Pd7Te (space group Fm-3m) by r²SCAN+rVV10 => formation energy -0.12 eV per atom
Li4TiO4 (space group Cmcm) by r²SCAN => density 2.61 g/cm³, energy above competing phases -5 meV/atom, cohesive energy 5.07 eV/atom
Sr4Nb2O9 (space group P-3c1), (0001) face by r²SCAN => surface energy 0.62 J/m²
Hf3B4 (space group Immm) by vdW-DF3-opt2 => net magnetic moment 0.00 μB per atom
Ag8GeS6 (space group Pna21) by r²SCAN with the gap of HSE06, with independent particles => highest principal refractive index at 1550 nm 2.80
TmCr4Al8 (space group I4/mmm) by r²SCAN => shear modulus 87 GPa, Young's modulus 201 GPa
HfVBr6 (space group R3) by r²SCAN+U => volume 31.0 Å³ per atom
ScAl2Ge2 (space group P-3m1), wavelength: 633, thickness: 10 by r²SCAN => yellowness b* 0.0, chroma C* 2, share of sunlight that a flat surface absorbs 47 %, transmittance of daylight through a film 10 nm thick 24 %, width of the hyperbolic range of photon energy 0.42 eV, contrast of the reflectance between polarisations at 633 nm 3 points
YIr2O6 (space group P-31m), (10-12) surface by r²SCAN (remark: perhaps lowered by a distortion) => surface energy 1.32 J/m²
L12 ScPt3 (space group Pm-3m) by r²SCAN => ratio of the second-greatest to the greatest of the three principal plasma energies 1, share of sunlight that a flat surface absorbs 43 %, transmittance of daylight through a film 10 nm thick 11 %, plasmonic quality −ε1/ε2 at 633 nm 0.00, reflectance at 633 nm 53 %, contrast of the reflectance between polarisations at 633 nm 0 points
CaCoN (space group P42/mmc) by r²SCAN => free path beyond which half of the heat is carried at 300 K by the Boltzmann equation in r2SCAN 25.7 nm, share of the heat-carrying phonons' scattering that is by four-phonon collisions at 300 K by the Boltzmann equation in r2SCAN 5.6 %, share of the lattice thermal conductivity in r2SCAN at 300 K that is left in grains of 50 nm 60.4 %
Sc2Mg2Rh (space group I4/mmm) by r²SCAN => density 3.90 g/cm³, energy above competing phases 4 meV/atom, cohesive energy 3.83 eV/atom, states at Fermi level 0.54 per eV per atom
BaPbTeO6 (space group P312) by HSE => computed least direct gap 3.41 eV
V4InAlC2 (space group P-6m2) by r²SCAN => plasma energy in r2SCAN 3.70 eV, resistivity at 300 K of a square wire 8 nm wide in r2SCAN 30.1 μΩ cm, phonon-limited resistivity at 77 K by Ziman's formula in r2SCAN 1.76 μΩ cm, Drude lifetime of the electrons at 300 K in r2SCAN 14.0 fs, rise of the phonon-limited resistivity with temperature at 300 K in r2SCAN 0.441 % per K, ratio of the highest to the lowest resistivity by direction in r2SCAN 2.76
InPF6 (space group R-3), (14-50) face by r²SCAN+rVV10 => surface energy 0.20 J/m²
defect chalcopyrite ZnIn2Te4, (102) face by r²SCAN+rVV10 => surface energy 0.51 J/m²